Simulation summary

formula & symmetry & functional & result \\
\hline
PtGeTe & Pca21 & DFT (r2SCAN) & field gradient Vzz (Ge) 12.4 ×10²¹ V/m²; field gradient's asymmetry (Ge) 0.18; quadrupole coupling size (Ge) 58.9 MHz; highest NQR line (Ge) 9.79 MHz; field gradient Vzz (Te) -6.60 ×10²¹ V/m²; field gradient's asymmetry (Te) 0.31 \\
ordered CdTe$_{0.8}$Se$_{0.2}$ & P3m1 & r2SCAN+rVV10 & mean Bader basin volume (Cd) 24.0 Å³; mean Bader basin volume (Te) 43.9 Å³; mean Bader basin volume (Se) 37.2 Å³ \\
InHF & C2/m & r2SCAN+rVV10 & resistivity times mean free path along worst axis 200 ×10⁻¹⁶ Ω m² \\
Na$_2$LiBiBr$_6$ & R3 & r2SCAN+rVV10 & volume 30 Å³/atom \\
C$_{22}$H$_{20}$CdN$_6$O$_{10}$ & P-1 & r2SCAN+rVV10 & hole mass (along a) 0.78 m_e \\
(XeF$_2$)(IF$_5$) & I4/m & r2SCAN+rVV10 & mean Bader charge (Xe) 1.27 e; mean Bader charge (I) 3.20 e; mean Bader charge (F) -0.64 e \\
Pb2TiGeO6 & P4mm & DFT (r2SCAN) & nearest neighbours (Ge–O) 1.74 Å; nearest neighbours (Ti–O) 1.74 Å; nearest neighbours (Pb–O) 2.50 Å \\
BiGa$_2$BO$_6$ & C2/c & DFT (r2SCAN) & distance to the next valence band 0.19 eV \\
BiCmO2Cl2 & P4mm & hybrid DFT (HSE06) & calculated least direct gap 3.89 eV; calculated band gap with spin-orbit coupling 2.85 eV \\
Hf$_2$AuZn$_2$ & P4/mbm & DFT (r2SCAN) & states at the Fermi level per eV per atom of its element (Hf 5d) 0.92; states at the Fermi level per eV per atom of its element (Au 5d) 0.096; states at the Fermi level per eV per atom of its element (Zn 3d) 0.022 \\
Tl2PaI2Br4 & C2/m & r2SCAN+rVV10 shifted to the HSE06 gap & refractive index at 589 nm (along b) 2.01; refractive index at 589 nm (nearly perpendicular to the bc plane) 2.03; refractive index at 589 nm (at 9° from c) 2.04 \\
ScMoGa & Imma & DFT (r2SCAN) & reflectance (450 nm) 53 %; reflectance (550 nm) 55 %; reflectance (633 nm) 53 %; reflectance (650 nm) 54 % \\
AgSe$_3$I & Pmna & r2SCAN+rVV10 & electron mass (along c) 0.31 m_e; electron mass (along b) 1.1 m_e; electron mass (along a) 1.5 m_e \\
RbKYb$_2$P$_2$ & P4mm & r2SCAN+rVV10 & electron mass (in the ab plane) 0.99 m_e; electron mass (along c) 0.49 m_e \\
CaAl$_4$Si$_2$O$_{11}$ & Cc & DFT (r2SCAN) & field gradient Vzz (Ca) -1.45 ×10²¹ V/m²; field gradient's asymmetry (Ca) 0.12; quadrupole coupling size (Ca) 1.43 MHz; highest NQR line (Ca) 0.306 MHz \\
RbMnPS$_4$ & I4/mcm & r2SCAN+rVV10 & hole mass (in the ab plane) 8.0 m_e; hole mass (along c) 16 m_e \\